Relaxed structures from a DFT study of Mo on Al's site at the 1/2⟨110⟩ 60° dislocation in Al (Fm-3m)

They can include metastable forms and reference structures, such as a clean host or a free molecule. Learned potentials proposed many of the starting structures, and made any amorphous part.

The defect in the dipole's cell (Al629Mo), relaxed in PBEsol with the first 429 atoms held:
630
Lattice="43.3893 0 -0.7098 1.2841 27.7781 0.7352 0 0 8.5178" pbc="T T T"
Al 25.912 0.876 -0.267
Al 20.826 1.059 -0.305
Al 22.583 3.271 -0.233
Al 24.313 5.518 -0.17
Al 21.109 7.94 -0.125
Al 22.811 10.21 -0.08
Al 24.48 12.485 -0.044
Al 26.127 14.764 -0.018
Al 29.335 19.42 0.063
Al 27.115 21.808 0.186
Al 3.698 10.674 0.251
Al 32.484 21.824 0.323
Al 28.861 24.051 0.342
Al 23.665 24.211 0.286
Al 25.457 26.413 0.371
Al 30.59 26.328 0.469
Al 34.118 24.101 0.629
Al 2.873 1.386 0.794
Al 4.491 3.717 0.83
Al 37.713 21.954 0.808
Al 39.265 24.295 0.781
Al 44.328 24.488 0.819
Al 41.233 19.77 0.943
Al 42.745 22.14 0.854
Al 8.019 1.49 0.991
Al 23.372 0.953 1.127
Al 18.273 1.177 1.109
Al 13.153 1.408 1.09
Al 9.747 3.768 1.118
Al 6.125 5.994 1.135
Al 36.403 19.545 1.119
Al 25.104 3.194 1.203
Al 20.053 3.373 1.179
Al 14.944 3.61 1.175
Al 21.814 5.596 1.242
Al 16.768 5.804 1.251
Al 11.492 6.012 1.274
Al 23.559 7.853 1.292
Al 18.676 8.045 1.302
Al 13.914 8.303 1.338
Al 9.278 8.399 1.398
Al 20.391 10.314 1.353
Al 15.6 10.571 1.396
Al 22.07 12.585 1.393
Al 17.28 12.84 1.433
Al 23.725 14.857 1.426
Al 31.666 19.453 1.421
Al 10.841 10.766 1.463
Al 12.485 13.056 1.479
Al 18.94 15.113 1.468
Al 14.131 15.335 1.505
Al 9.285 15.421 1.545
Al 25.39 17.122 1.455
Al 20.624 17.385 1.509
Al 15.8 17.611 1.541
Al 27.021 19.411 1.516
Al 2.543 26.828 1.519
Al 4.59 8.361 1.597
Al 6.091 10.733 1.584
Al 7.673 13.087 1.55
Al 4.438 15.35 1.617
Al 1.169 17.57 1.647
Al 6.042 17.709 1.586
Al 10.927 17.733 1.557
Al 22.338 19.655 1.564
Al 2.744 19.945 1.594
Al 17.502 19.881 1.586
Al 12.593 20.028 1.586
Al 7.667 20.05 1.58
Al 29.827 21.796 1.633
Al 24.432 21.901 1.617
Al 19.306 22.127 1.638
Al 4.342 22.299 1.57
Al 14.298 22.302 1.631
Al 9.317 22.37 1.6
Al 5.97 24.639 1.578
Al 7.621 26.969 1.622
Al 2.851 12.971 1.67
Al 26.252 24.1 1.717
Al 21.102 24.333 1.704
Al 16.026 24.549 1.694
Al 10.992 24.67 1.651
Al 12.698 26.944 1.728
Al 28.019 26.343 1.823
Al 22.895 26.523 1.777
Al 17.784 26.762 1.766
Al 31.489 24.067 1.857
Al 35.144 21.873 2.079
Al 36.709 24.197 2.152
Al 41.802 24.394 2.223
Al 5.437 1.463 2.298
Al 43.678 19.864 2.326
Al 40.24 22.048 2.268
Al 7.12 3.751 2.441
Al 42.132 17.473 2.403
Al 38.805 19.665 2.425
Al 20.826 1.059 2.534
Al 15.714 1.298 2.523
Al 10.59 1.477 2.476
Al 25.912 0.876 2.572
Al 22.583 3.271 2.606
Al 17.508 3.488 2.596
Al 12.357 3.721 2.583
Al 24.312 5.518 2.669
Al 19.304 5.694 2.663
Al 14.176 5.92 2.684
Al 8.78 6.023 2.666
Al 21.109 7.94 2.714
Al 16.274 8.166 2.736
Al 34.022 19.457 2.706
Al 11.592 8.408 2.785
Al 22.811 10.21 2.76
Al 17.988 10.436 2.791
Al 13.221 10.698 2.846
Al 24.48 12.485 2.796
Al 19.672 12.708 2.832
Al 26.127 14.764 2.822
Al 27.771 17.053 2.838
Al 6.946 8.365 2.88
Al 8.466 10.761 2.934
Al 14.886 12.964 2.875
Al 10.078 13.096 2.929
Al 21.332 14.981 2.868
Al 16.541 15.235 2.907
Al 11.711 15.399 2.942
Al 23.012 17.25 2.905
Al 18.22 17.507 2.947
Al 29.335 19.42 2.902
Al 5.264 13.044 3.023
Al 6.861 15.402 2.995
Al 3.602 17.651 3.031
Al 8.484 17.739 2.988
Al 13.367 17.689 2.969
Al 24.698 19.518 2.963
Al 19.935 19.776 2.998
Al 5.204 20.01 3.003
Al 15.051 19.967 3.008
Al 10.131 20.057 3.002
Al 27.115 21.808 3.026
Al 1.852 22.226 2.984
Al 6.83 22.35 3.002
Al 11.806 22.353 3.037
Al 3.457 24.572 2.968
Al 8.481 24.676 3.034
Al 5.082 26.911 2.983
Al 3.698 10.674 3.091
Al 2.017 15.271 3.087
Al 21.842 22.017 3.05
Al 16.796 22.224 3.058
Al 23.665 24.211 3.125
Al 18.557 24.448 3.121
Al 13.506 24.626 3.097
Al 10.161 26.978 3.105
Al 32.484 21.824 3.162
Al 28.861 24.051 3.181
Al 25.457 26.413 3.21
Al 20.337 26.644 3.191
Al 15.237 26.868 3.173
Al 30.59 26.328 3.308
Al 34.118 24.101 3.468
Al 2.873 1.386 3.633
Al 37.713 21.954 3.647
Al 39.265 24.295 3.62
Al 4.491 3.717 3.669
Al 42.745 22.14 3.694
Al 44.328 24.488 3.658
Al 8.019 1.49 3.83
Al 41.233 19.77 3.782
Al 18.273 1.177 3.948
Al 13.153 1.408 3.929
Al 23.372 0.953 3.966
Al 25.104 3.194 4.042
Al 20.053 3.373 4.018
Al 14.944 3.61 4.014
Al 9.747 3.768 3.958
Al 6.125 5.994 3.974
Al 36.403 19.545 3.958
Al 21.814 5.596 4.082
Al 16.768 5.804 4.09
Al 11.492 6.012 4.114
Al 23.559 7.853 4.131
Al 18.676 8.045 4.142
Al 13.914 8.303 4.177
Al 9.278 8.399 4.238
Al 20.391 10.314 4.192
Al 15.6 10.571 4.235
Al 22.07 12.585 4.233
Al 10.841 10.766 4.302
Al 17.28 12.84 4.272
Al 12.485 13.056 4.318
Al 23.725 14.857 4.265
Al 18.94 15.113 4.308
Al 14.131 15.335 4.344
Al 25.39 17.122 4.294
Al 20.624 17.385 4.349
Al 31.666 19.453 4.26
Al 4.59 8.361 4.436
Al 6.091 10.733 4.423
Al 7.673 13.087 4.389
Al 9.285 15.421 4.384
Al 15.8 17.611 4.38
Al 6.042 17.709 4.425
Al 10.927 17.733 4.397
Al 27.021 19.411 4.355
Al 22.338 19.655 4.403
Al 2.744 19.945 4.433
Al 17.502 19.881 4.426
Al 12.593 20.028 4.425
Al 7.667 20.05 4.419
Al 4.342 22.299 4.409
Al 9.317 22.37 4.44
Al 5.97 24.639 4.417
Al 2.543 26.828 4.358
Al 2.851 12.971 4.509
Al 4.438 15.35 4.456
Al 1.169 17.57 4.487
Al 29.827 21.796 4.472
Al 24.432 21.901 4.456
Al 19.306 22.127 4.477
Al 14.298 22.302 4.47
Al 21.102 24.333 4.543
Al 16.026 24.549 4.533
Al 10.992 24.67 4.49
Al 7.621 26.969 4.461
Al 26.252 24.1 4.556
Al 22.895 26.523 4.617
Al 17.784 26.762 4.605
Al 12.698 26.944 4.567
Al 31.489 24.067 4.696
Al 28.019 26.343 4.662
Al 35.144 21.873 4.918
Al 36.709 24.197 4.991
Al 5.437 1.463 5.137
Al 40.24 22.048 5.107
Al 41.802 24.394 5.062
Al 42.132 17.473 5.243
Al 43.678 19.864 5.165
Al 10.59 1.477 5.316
Al 7.12 3.751 5.281
Al 38.805 19.665 5.265
Al 25.912 0.876 5.411
Al 20.826 1.059 5.374
Al 15.714 1.298 5.362
Al 22.583 3.271 5.445
Al 17.508 3.488 5.436
Al 12.357 3.721 5.422
Al 24.312 5.518 5.508
Al 19.304 5.694 5.502
Al 14.176 5.92 5.523
Al 8.78 6.023 5.506
Al 34.022 19.457 5.545
Al 21.109 7.94 5.553
Al 16.274 8.166 5.576
Al 11.592 8.408 5.624
Al 22.811 10.21 5.599
Al 17.988 10.436 5.63
Al 24.48 12.485 5.635
Al 6.946 8.365 5.72
Al 13.221 10.698 5.685
Al 19.672 12.708 5.671
Al 14.886 12.964 5.714
Al 26.127 14.764 5.661
Al 21.332 14.981 5.707
Al 16.541 15.235 5.746
Al 27.771 17.053 5.677
Al 23.012 17.25 5.744
Al 29.335 19.42 5.742
Al 8.466 10.761 5.773
Al 10.078 13.096 5.768
Al 6.861 15.402 5.835
Al 11.711 15.399 5.781
Al 18.22 17.507 5.787
Al 8.484 17.739 5.827
Al 13.367 17.689 5.809
Al 24.698 19.518 5.802
Al 19.935 19.776 5.837
Al 5.204 20.01 5.842
Al 15.051 19.967 5.847
Al 10.131 20.057 5.841
Al 1.852 22.226 5.823
Al 6.83 22.35 5.841
Al 3.457 24.572 5.807
Al 5.082 26.911 5.823
Al 3.698 10.674 5.93
Al 5.264 13.044 5.863
Al 2.017 15.271 5.926
Al 3.602 17.651 5.871
Al 27.115 21.808 5.865
Al 21.842 22.017 5.889
Al 16.796 22.224 5.897
Al 11.806 22.353 5.877
Al 13.506 24.626 5.936
Al 8.481 24.676 5.873
Al 10.161 26.978 5.945
Al 32.484 21.824 6.002
Al 28.861 24.051 6.02
Al 23.665 24.211 5.965
Al 18.557 24.448 5.96
Al 25.457 26.413 6.049
Al 20.337 26.644 6.031
Al 15.237 26.868 6.012
Al 30.59 26.328 6.147
Al 34.118 24.101 6.307
Al 2.873 1.386 6.472
Al 4.491 3.717 6.508
Al 37.713 21.954 6.486
Al 42.745 22.14 6.533
Al 39.265 24.295 6.459
Al 44.328 24.488 6.497
Al 41.233 19.77 6.622
Al 8.019 1.49 6.669
Al 23.372 0.953 6.806
Al 18.273 1.177 6.787
Al 13.153 1.408 6.769
Al 9.747 3.768 6.797
Al 6.125 5.994 6.814
Al 36.403 19.545 6.797
Al 25.104 3.194 6.882
Al 20.053 3.373 6.858
Al 14.944 3.61 6.853
Al 21.814 5.596 6.921
Al 16.768 5.804 6.929
Al 11.493 6.012 6.953
Al 23.559 7.853 6.971
Al 18.676 8.045 6.981
Al 13.914 8.303 7.016
Al 20.391 10.314 7.032
Al 9.278 8.399 7.077
Al 15.6 10.571 7.074
Al 10.841 10.766 7.142
Al 22.07 12.585 7.072
Al 17.28 12.84 7.112
Al 23.725 14.857 7.105
Al 18.94 15.113 7.147
Al 25.39 17.122 7.134
Al 31.666 19.453 7.1
Al 7.673 13.087 7.228
Al 12.485 13.056 7.157
Al 14.131 15.335 7.183
Al 9.285 15.421 7.223
Al 20.624 17.385 7.188
Al 15.8 17.611 7.219
Al 10.927 17.733 7.236
Al 27.021 19.411 7.194
Al 22.338 19.655 7.243
Al 4.342 22.299 7.248
Al 2.543 26.828 7.197
Al 4.59 8.361 7.275
Al 6.091 10.733 7.262
Al 2.851 12.971 7.348
Al 4.438 15.35 7.295
Al 1.169 17.57 7.326
Al 6.042 17.709 7.265
Al 2.744 19.945 7.273
Al 17.502 19.881 7.265
Al 12.593 20.028 7.264
Al 7.667 20.05 7.258
Al 29.827 21.796 7.312
Al 24.432 21.901 7.295
Al 19.306 22.127 7.316
Al 14.298 22.302 7.31
Al 9.317 22.37 7.279
Al 5.97 24.639 7.256
Al 10.992 24.67 7.33
Al 7.621 26.969 7.301
Al 26.252 24.1 7.396
Al 21.102 24.333 7.382
Al 16.026 24.549 7.372
Al 17.784 26.762 7.445
Al 12.698 26.944 7.406
Al 31.489 24.067 7.536
Al 28.019 26.343 7.502
Al 22.895 26.523 7.456
Al 35.144 21.873 7.758
Al 36.709 24.197 7.831
Al 40.24 22.048 7.947
Al 41.802 24.394 7.901
Al 5.437 1.463 7.977
Al 43.678 19.864 8.005
Al 7.12 3.751 8.12
Al 42.132 17.473 8.082
Al 38.805 19.665 8.104
Al 15.714 1.298 8.202
Al 10.59 1.477 8.155
Al 17.508 3.488 8.275
Al 12.357 3.721 8.262
Al 19.304 5.694 8.341
Al 8.78 6.023 8.345
Al 14.176 5.92 8.362
Al 16.274 8.166 8.415
Al 34.022 19.457 8.385
Al 11.592 8.408 8.464
Al 17.988 10.436 8.47
Al 13.221 10.698 8.524
Al 19.672 12.708 8.511
Al 21.332 14.981 8.546
Al 27.771 17.053 8.516
Al 6.946 8.365 8.559
Al 8.466 10.761 8.613
Al 14.886 12.964 8.553
Al 10.078 13.096 8.607
Al 16.541 15.235 8.586
Al 11.711 15.399 8.621
Al 23.012 17.25 8.583
Al 18.22 17.507 8.626
Al 13.367 17.689 8.648
Al 24.698 19.518 8.641
Al 3.457 24.572 8.647
Al 5.264 13.044 8.702
Al 6.861 15.402 8.674
Al 3.602 17.651 8.71
Al 8.484 17.739 8.667
Al 19.935 19.776 8.677
Al 5.204 20.01 8.681
Al 15.051 19.967 8.687
Al 10.131 20.057 8.68
Al 21.842 22.017 8.728
Al 1.852 22.226 8.663
Al 16.796 22.224 8.737
Al 6.83 22.35 8.681
Al 11.806 22.353 8.716
Al 8.481 24.676 8.713
Al 5.082 26.911 8.662
Al 2.017 15.271 8.766
Al 18.557 24.448 8.8
Al 13.506 24.626 8.776
Al 10.161 26.978 8.784
Al 20.337 26.644 8.87
Al 15.237 26.868 8.852
Al 42.276 10.448 -0.294
Al 39.014 12.655 -0.257
Al 30.988 0.85 -0.167
Al 27.616 3.151 -0.191
Al 35.868 7.872 -0.201
Al 40.751 8.042 -0.191
Al 37.458 10.269 -0.163
Al 34.176 12.452 -0.158
Al 36.07 0.992 -0.065
Al 32.631 3.169 -0.125
Al 37.665 3.343 -0.07
Al 29.296 5.453 -0.146
Al 34.248 5.494 -0.099
Al 39.215 5.696 -0.112
Al 26.022 7.793 -0.126
Al 30.957 7.775 -0.124
Al 27.688 10.085 -0.094
Al 32.599 10.087 -0.137
Al 29.326 12.398 -0.083
Al 30.943 14.729 -0.086
Al 41.15 1.19 0
Al 42.73 3.522 -0.03
Al 2.206 8.271 0.343
Al 0.892 5.865 0.654
Al 35.74 26.431 0.666
Al 40.842 26.634 0.753
Al 42.991 15.171 1.012
Al 39.717 17.364 1.042
Al 41.422 12.753 1.098
Al 38.167 14.947 1.148
Al 28.449 0.843 1.195
Al 43.184 8.149 1.166
Al 39.878 10.351 1.195
Al 36.595 12.559 1.22
Al 34.916 17.136 1.21
Al 33.528 0.905 1.313
Al 30.128 3.147 1.265
Al 35.144 3.229 1.324
Al 26.812 5.469 1.262
Al 31.768 5.463 1.292
Al 36.715 5.62 1.305
Al 41.744 5.769 1.324
Al 28.493 7.765 1.297
Al 33.451 7.788 1.29
Al 38.276 7.972 1.265
Al 25.244 10.132 1.331
Al 30.141 10.08 1.31
Al 35.043 10.133 1.268
Al 31.757 12.404 1.304
Al 33.352 14.761 1.278
Al 38.603 1.096 1.389
Al 40.184 3.435 1.369
Al 26.901 12.42 1.358
Al 28.535 14.723 1.372
Al 30.146 17.057 1.367
Al 1.294 10.567 1.763
Al 33.174 26.357 2.001
Al 1.901 3.621 2.147
Al 38.293 26.533 2.14
Al 0.315 1.289 2.16
Al 3.463 5.945 2.216
Al 43.392 26.732 2.199
Al 43.831 12.868 2.448
Al 40.579 15.061 2.499
Al 37.312 17.248 2.538
Al 27.616 3.151 2.648
Al 40.754 8.042 2.648
Al 37.457 10.271 2.638
Al 42.283 10.449 2.553
Al 39.015 12.657 2.587
Al 35.758 14.843 2.639
Al 30.987 0.851 2.679
Al 32.628 3.168 2.718
Al 29.296 5.453 2.702
Al 34.247 5.494 2.702
Al 39.22 5.697 2.741
Al 26.022 7.793 2.713
Al 30.957 7.774 2.718
Al 27.688 10.084 2.739
Al 32.598 10.089 2.719
Al 34.175 12.453 2.687
Al 30.944 14.73 2.747
Al 32.524 17.081 2.716
Al 36.071 0.996 2.783
Al 41.147 1.189 2.832
Al 37.665 3.345 2.771
Al 42.732 3.522 2.807
Al 35.866 7.866 2.762
Al 29.325 12.4 2.754
Al 2.206 8.271 3.183
Al 0.89 5.867 3.486
Al 35.74 26.432 3.506
Al 40.841 26.632 3.593
Al 41.422 12.748 3.941
Al 42.989 15.166 3.855
Al 39.715 17.359 3.886
Al 28.452 0.847 4.035
Al 43.186 8.154 4.006
Al 39.836 10.325 4.036
Al 38.163 14.946 3.989
Al 30.129 3.153 4.107
Al 26.807 5.467 4.104
Al 31.82 5.487 4.135
Al 28.49 7.762 4.139
Al 38.27 7.944 4.132
Al 30.118 10.09 4.146
Al 35.021 10.112 4.138
Al 31.739 12.423 4.141
Al 36.59 12.503 4.065
Al 33.353 14.767 4.118
Al 34.915 17.14 4.053
Al 33.538 0.912 4.157
Al 38.599 1.095 4.23
Al 35.153 3.279 4.165
Al 40.208 3.417 4.202
Al 36.745 5.634 4.175
Al 41.767 5.763 4.159
Al 33.463 7.816 4.159
Al 25.245 10.132 4.17
Al 26.9 12.42 4.197
Al 28.534 14.725 4.21
Al 30.147 17.058 4.205
Al 1.296 10.57 4.606
Al 33.179 26.36 4.839
Al 0.313 1.286 4.998
Al 1.898 3.622 4.985
Al 38.294 26.534 4.98
Al 43.388 26.734 5.037
Al 3.464 5.944 5.055
Al 43.831 12.864 5.289
Al 40.575 15.053 5.337
Al 42.258 10.44 5.388
Al 39.006 12.641 5.421
Al 37.31 17.247 5.38
Al 30.994 0.857 5.515
Al 27.617 3.156 5.488
Al 29.325 5.463 5.538
Mo 35.875 7.865 5.536
Al 40.738 8.032 5.486
Al 37.406 10.185 5.499
Al 34.17 12.431 5.522
Al 35.758 14.815 5.473
Al 36.07 1.018 5.618
Al 32.644 3.188 5.556
Al 37.672 3.361 5.61
Al 42.745 3.515 5.646
Al 34.316 5.573 5.56
Al 39.3 5.649 5.576
Al 26.018 7.794 5.553
Al 30.98 7.788 5.557
Al 27.688 10.086 5.582
Al 32.53 10.138 5.553
Al 29.315 12.406 5.595
Al 30.942 14.73 5.589
Al 32.521 17.086 5.556
Al 41.149 1.189 5.675
Al 2.208 8.271 6.022
Al 0.89 5.868 6.327
Al 35.744 26.435 6.344
Al 40.842 26.631 6.432
Al 42.989 15.167 6.692
Al 39.714 17.36 6.723
Al 43.184 8.154 6.843
Al 41.421 12.747 6.775
Al 38.162 14.945 6.823
Al 28.452 0.848 6.873
Al 30.131 3.154 6.939
Al 26.808 5.466 6.938
Al 33.466 7.815 6.939
Al 38.272 7.946 6.916
Al 35.023 10.114 6.915
Al 39.834 10.328 6.87
Al 36.592 12.504 6.895
Al 34.916 17.14 6.887
Al 33.537 0.912 6.988
Al 35.156 3.28 7
Al 31.822 5.489 6.969
Al 36.74 5.639 6.955
Al 41.766 5.762 7.006
Al 28.49 7.761 6.974
Al 25.245 10.131 7.01
Al 30.12 10.088 6.994
Al 26.9 12.42 7.038
Al 31.74 12.422 6.987
Al 33.354 14.768 6.954
Al 30.147 17.057 7.046
Al 38.601 1.094 7.067
Al 40.204 3.42 7.052
Al 28.535 14.724 7.051
Al 1.294 10.569 7.439
Al 33.177 26.359 7.677
Al 0.314 1.288 7.839
Al 1.899 3.623 7.825
Al 38.293 26.532 7.814
Al 3.465 5.944 7.895
Al 43.388 26.732 7.877
Al 43.831 12.868 8.127
Al 40.578 15.058 8.173
Al 37.312 17.249 8.218
Al 35.759 14.843 8.306
Al 32.524 17.082 8.394

The defect in the perfect supercell (Al242Mo), relaxed in PBEsol with the first 39 atoms held:
243
Lattice="22.1298 0 1.4196 12.2943 20.8642 1.4196 0 0 8.5178" pbc="T T T"
Al 7.377 6.955 1.42
Al 9.016 9.273 1.42
Al 8.196 4.637 2.839
Al 9.836 6.955 2.839
Al 6.557 9.273 2.839
Al 11.475 9.273 2.839
Al 26.228 9.273 2.839
Al 18.032 11.591 2.839
Al 22.949 11.591 2.839
Al 19.671 13.91 2.839
Al 21.31 16.228 2.839
Al 7.377 6.955 4.259
Al 9.016 9.273 4.259
Al 20.491 11.591 4.259
Al 22.13 13.91 4.259
Al 8.196 4.637 5.679
Al 9.836 6.955 5.679
Al 6.557 9.273 5.679
Al 11.475 9.273 5.679
Al 26.228 9.273 5.679
Al 18.032 11.591 5.679
Al 22.949 11.591 5.679
Al 19.671 13.91 5.679
Al 21.31 16.228 5.679
Al 7.377 6.955 7.098
Al 9.016 9.273 7.098
Al 20.491 11.591 7.098
Al 22.13 13.91 7.098
Al 8.196 4.637 8.518
Al 9.836 6.955 8.518
Al 6.557 9.273 8.518
Al 11.475 9.273 8.518
Al 26.228 9.273 8.518
Al 18.032 11.591 8.518
Al 22.949 11.591 8.518
Al 19.671 13.91 8.518
Al 21.31 16.228 8.518
Al 20.491 11.591 9.937
Al 22.13 13.91 9.937
Al 2.439 0.005 1.419
Al 7.373 0.002 1.42
Al 4.089 2.325 1.417
Al 9.015 2.318 1.421
Al 13.926 2.323 1.421
Al 18.876 2.262 1.397
Al 5.733 4.638 1.421
Al 10.654 4.634 1.419
Al 15.567 4.64 1.423
Al 17.221 6.944 1.417
Al 12.296 6.955 1.42
Al 13.936 9.274 1.419
Al 10.646 11.598 1.419
Al 15.57 11.591 1.42
Al 12.284 13.922 1.418
Al 13.939 16.226 1.425
Al 4.901 0.006 2.84
Al 9.841 0 2.839
Al 19.674 0.002 2.778
Al 1.646 2.339 2.84
Al 6.549 2.323 2.84
Al 11.48 2.314 2.842
Al 16.431 2.293 2.834
Al 3.277 4.642 2.841
Al 13.118 4.636 2.841
Al 18.039 4.614 2.841
Al 22.962 4.649 2.837
Al 19.677 6.946 2.836
Al 4.916 6.957 2.839
Al 14.759 6.95 2.842
Al 24.59 6.957 2.837
Al 16.397 9.27 2.84
Al 21.316 9.272 2.84
Al 8.191 11.593 2.841
Al 13.109 11.595 2.84
Al 27.867 11.592 2.837
Al 9.831 13.92 2.834
Al 14.748 13.914 2.844
Al 24.595 13.909 2.839
Al 29.508 13.914 2.834
Al 11.465 16.248 2.841
Al 16.39 16.232 2.84
Al 26.233 16.232 2.835
Al 31.14 16.268 2.838
Al 22.953 18.544 2.838
Al 13.076 18.574 2.836
Al 18.026 18.552 2.841
Al 27.906 18.553 2.837
Al 32.762 18.603 2.818
Al 24.601 20.858 2.835
Al 29.567 20.859 2.811
Al 21.334 2.348 2.861
Al 2.438 0.007 4.262
Al 7.371 0 4.26
Al 22.078 0.031 4.259
Al 4.088 2.324 4.265
Al 9.011 2.32 4.26
Al 13.955 2.317 4.259
Al 18.898 2.281 4.259
Al 5.734 4.641 4.258
Al 10.658 4.633 4.262
Al 15.584 4.62 4.258
Al 20.5 4.648 4.259
Al 17.222 6.937 4.259
Al 12.294 6.951 4.259
Al 22.132 6.956 4.26
Al 13.933 9.272 4.259
Al 18.857 9.266 4.259
Al 23.776 9.275 4.257
Al 10.65 11.598 4.259
Al 15.574 11.592 4.259
Al 25.406 11.589 4.259
Al 12.285 13.927 4.259
Al 17.213 13.913 4.259
Al 27.044 13.907 4.254
Al 13.923 16.244 4.26
Al 18.848 16.232 4.256
Al 23.773 16.224 4.259
Al 28.676 16.217 4.254
Al 15.552 18.548 4.259
Al 20.495 18.545 4.258
Al 25.418 18.541 4.253
Al 30.302 18.518 4.279
Al 27.068 20.857 4.256
Al 4.905 0.007 5.683
Al 9.839 -0.002 5.678
Al 19.669 -0.002 5.739
Al 1.6 2.311 5.681
Al 6.553 2.321 5.681
Al 11.48 2.313 5.677
Al 16.431 2.29 5.682
Al 21.334 2.346 5.658
Al 3.273 4.632 5.683
Al 13.117 4.632 5.678
Al 18.041 4.616 5.677
Al 22.96 4.647 5.684
Al 14.759 6.95 5.675
Al 19.676 6.944 5.684
Al 4.912 6.954 5.679
Al 24.591 6.957 5.684
Al 16.398 9.269 5.678
Al 21.315 9.271 5.677
Al 8.191 11.592 5.678
Al 13.11 11.595 5.678
Al 27.859 11.588 5.68
Al 9.829 13.918 5.682
Al 14.748 13.914 5.676
Al 24.59 13.908 5.678
Al 29.504 13.908 5.677
Al 11.467 16.25 5.677
Al 16.388 16.228 5.677
Al 26.229 16.223 5.677
Al 31.136 16.216 5.678
Al 22.957 18.542 5.678
Al 27.86 18.525 5.678
Al 13.075 18.571 5.684
Al 18.026 18.551 5.676
Al 32.738 18.583 5.678
Al 29.559 20.833 5.677
Al 24.605 20.858 5.678
Al 7.377 0.002 7.098
Al 22.069 0.005 7.126
Al 4.066 2.309 7.098
Al 9.019 2.317 7.098
Al 13.928 2.322 7.095
Al 18.874 2.261 7.12
Al 5.734 4.632 7.1
Al 10.654 4.633 7.098
Al 15.568 4.638 7.093
Al 20.497 4.596 7.099
Al 17.223 6.942 7.1
Al 12.296 6.955 7.097
Al 22.128 6.95 7.104
Al 13.937 9.273 7.098
Al 18.86 9.267 7.099
Al 23.769 9.272 7.101
Al 10.649 11.595 7.1
Al 15.571 11.59 7.099
Al 25.406 11.594 7.097
Al 12.285 13.921 7.101
Al 17.21 13.909 7.098
Al 27.046 13.907 7.101
Al 13.94 16.224 7.094
Al 18.853 16.231 7.099
Al 23.773 16.227 7.097
Al 28.674 16.215 7.101
Al 15.58 18.541 7.097
Al 20.491 18.547 7.097
Al 25.417 18.54 7.101
Al 30.303 18.517 7.076
Al 27.068 20.859 7.099
Al 4.904 0.005 8.517
Al 9.835 -0.001 8.518
Al 14.791 0.009 8.515
Mo 19.671 0 8.518
Al 1.602 2.308 8.519
Al 6.554 2.32 8.516
Al 11.478 2.314 8.518
Al 16.354 2.338 8.517
Al 21.272 2.263 8.519
Al 3.273 4.632 8.517
Al 13.102 4.642 8.516
Al 18.031 4.596 8.518
Al 22.949 4.631 8.52
Al 14.761 6.949 8.517
Al 19.677 6.922 8.517
Al 4.912 6.952 8.519
Al 24.585 6.951 8.52
Al 16.395 9.27 8.517
Al 21.309 9.268 8.519
Al 8.197 11.595 8.516
Al 13.111 11.594 8.518
Al 27.867 11.595 8.518
Al 9.829 13.942 8.519
Al 14.746 13.915 8.519
Al 24.594 13.913 8.517
Al 29.508 13.915 8.52
Al 16.405 16.222 8.52
Al 26.234 16.233 8.519
Al 11.475 16.268 8.518
Al 31.138 16.267 8.516
Al 13.153 18.526 8.519
Al 22.952 18.545 8.52
Al 18.028 18.551 8.517
Al 27.905 18.556 8.517
Al 32.76 18.602 8.54
Al 14.715 20.855 8.52
Al 24.602 20.859 8.519
Al 29.564 20.858 8.545
Al 22.072 0.006 9.91
Al 20.498 4.597 9.939
Al 22.128 6.949 9.936
Al 18.858 9.269 9.935
Al 23.769 9.27 9.937
Al 25.409 11.592 9.934
Al 17.211 13.909 9.939
Al 27.052 13.913 9.935
Al 18.852 16.232 9.938
Al 23.772 16.233 9.936
Al 28.687 16.233 9.936
Al 15.578 18.542 9.941
Al 20.487 18.547 9.937
Al 25.44 18.555 9.938
Al 30.364 18.601 9.936
